Computed values

With optB88-vdW on rev-vdW-DF2 geometries, we obtain for an ordered monolayer of the amine C10H6F17N (R-NH2 → RNH2*, R = 1H,1H,2H,2H-perfluorodecyl) on bare rutile GeO2(110) (3.74 molecules per nm², 2 per cell) (remark: this kind of calculation missed its lab check; sensitive to the slab's thickness; such changes were mostly too negative) a Φ_coated − Φ_uncoated (step in E_vac at zero band bending) of -1.88 eV.

With r2SCAN+rVV10 on rev-vdW-DF2 geometries, we obtain for an ordered monolayer of the aminosilane C8H21NSi (O-H* + R-SiMe2(NMe2) → O-SiMe2R* + HNMe2, R = butyl) on Si(111), with one OH on each top Si atom (molecules packed at 2.23 per nm², 2 to a cell) (remark: this kind of calculation missed its lab check; such changes were mostly too negative) a Φ_coated − Φ_uncoated (step in E_vac at zero band bending) of -0.13 eV.